Task: estimate the SevenNet-l3i5 (machine-learned potential) result for Fe₂LaSrO₆ [Fm3̄m, No. 225] (remark: doubtful: the cell and its end members may not have kept one structure).
Answer: formation energy referenced to the Pm3̄m phases of SrFeO₃ and LaFeO₃ -39.56 meV/atom